Computed values

We ran HISS on ZrMn$_6$Ge$_6$ [P6/mmm, no. 191] (spins 120° order) and found that its calculated bandgap energy is 0.00 eV.
When In$_3$As$_2$Sb [Immm, no. 71] (+3% biaxial strain in the (001) plane, other dimensions held) is calculated with HISS, the calculated bandgap energy is 0.00 eV.
When Cu2Ga4S6IBr [P1] (at 6 GPa) is calculated with DFT-PBEsol, the calculated bandgap energy is 0.90 eV.
When SrNS$_4$ [P$\bar{1}$, no. 2] is calculated with DFT-r2SCAN, the calculated bandgap energy is 0.65 eV.
We ran PBEsol+DMFT on Fe5Ge2Si [Fmmm] (remark: not the ground state) and found that its calculated bandgap energy is 0.00 eV.
When K2RuI6 [Fm-3m] is calculated with PBEsol+DMFT, the calculated bandgap energy is 0.34 eV.
We ran DFT-HSE06 on CaPd$_5$ [F$\bar{4}$3m, no. 216] (on the lattice of SrPd5) and found that its calculated bandgap energy is 0.00 eV.
We ran GW (G0W0@HSE06) on orthorhombic CaZrO$_3$ (at 4 GPa) and found that its calculated bandgap energy is 6.37 eV.
When Ta$_2$MoSe$_4$Te$_2$ [P3m1, no. 156] (+4.5% biaxial strain in the (0001) plane) is calculated with HSE12s+SOC, the calculated bandgap energy is 0.00 eV.
When Sc2MnZrO6 [R3] is calculated with PBEsol+DMFT, the calculated bandgap energy is 3.87 eV.
When B$_3$AlNAs$_3$ [P3m1, no. 156] is calculated with DFT-HSE06, the calculated bandgap energy is 0.00 eV.
When RbFeF6 [R-3m] is calculated with LAK, the calculated bandgap energy is 2.12 eV.